Computed values

PBE predicts that ordered Sc0.6In0.4N in R-3m (ε_biax = +0.75% in the (0001) plane) has an atomic volume of 12.2 A^3/atom.
rev-vdW-DF2 gives AsClMn2 in P4mm an atomic volume of 20.3 A^3/atom.